Computed values

formula  case  theory  result
gaseous LaCl3(thf)⁺  doublet, cation of: trichloro(tetrahydrofuran)lanthanum  ωB97X-D3(BJ)  maximum Hirshfeld net spin (α − β) at any one chlorine centre 0.51; Hirshfeld spin population on the tetrahydrofuran ligand 0.00
gaseous WCl5(py)⁻  triplet, anion of: pentachloro(pyridine)tungsten  ωB97X-D3(BJ)  maximum Hirshfeld net spin (α − β) at any one chlorine centre 0.14; Hirshfeld-partitioned spin population on coordinated pyridine 0.09